First-principles data

A Zr dopant on a Hf site (ZrHf) in C<sub>3</sub>HfTi<sub>5</sub> in No. 12 (sublattice concentration 1/4) was studied in r²SCAN+SOC, where its electronic DOS in a window of about ±0.4 eV centered on the Fermi energy equals 0.612 states/eV per atom.
Within DFT-PBEsol, a Se dopant on a P site (SeP) in As<sub>2</sub>Nb<sub>3</sub>P<sub>2</sub>Ta in No. 5 (doped with 12.5% selenium) is found to have an electronic DOS in a window of about ±0.4 eV centered on the Fermi energy of 0.270 states/eV per atom.
AuCu<sub>4</sub> in No. 71 was studied in BEEF-vdW, where its electronic DOS in a window of about ±0.4 eV centered on the Fermi energy equals 0.287 states/eV per atom.
Within HISS, a Hf dopant on a Ta site (HfTa) in 2H-tantalum(IV) sulfide in No. 194 (sublattice concentration 1/8) (remark: doubtful: the cells may differ in a second way, such as a distortion that only some of them made, so their differences needn't come from the stated change) is found to have an electronic DOS in a window of about ±0.4 eV centered on the Fermi energy of 0.348 states/eV per atom.
Within DFT-HSE06, a Pb dopant on a Cr site (PbCr) in A15 Cr<sub>3</sub>Ge (sublattice concentration 1/24) is found to have an electronic DOS in a window of about ±0.4 eV centered on the Fermi energy of 0.529 states/eV per atom.
Within TM, Hf2NbWC3 in P-1 is found to have an electronic DOS in a window of about ±0.4 eV centered on the Fermi energy of 0.356 states/eV per atom.
S<sub>2</sub>Se<sub>6</sub>Sn<sub>2</sub>TaTi in No. 6 was studied in SOGGA, where its electronic DOS in a window of about ±0.4 eV centered on the Fermi energy equals 0.291 states/eV per atom.
Te substituting for Se in Sc5Se4S in I4/m (1 in 12) was studied in r²SCAN+SOC, where its electronic DOS in a window of about ±0.4 eV centered on the Fermi energy equals 0.493 states/eV per atom.